titanium tantalum telluride (TiTaTe4) in #164 by r2SCAN+rVV10 => resistivity scaling figure of merit ρ0 × λ 20.6 10⁻¹⁶ Ω m², ρ × λ (best axis) 14.8 10⁻¹⁶ Ω m², (ρλ)_max (worst axis) 95.9 10⁻¹⁶ Ω m², spin polarization of the current (negative for minority spin) 0.00 %